Calculations on initially unpassivated copper (110) surface with iodine adsorbed to an areal density of 8.4 atoms/nm² (surface area of 0.72 nm² per cell) with r2SCAN+rVV10 (remark: a rebuilt layer, which a real surface needn't reach; from a provisional projection) yield a mean ICOHP of the intact back bonds to Cu before the modification (surface Cu bonded to 1 I of the added atoms) of -0.87 eV and a mean ICOHP of the intact back bonds to Cu after the modification (surface Cu bonded to 1 I of the added atoms) of -0.85 eV.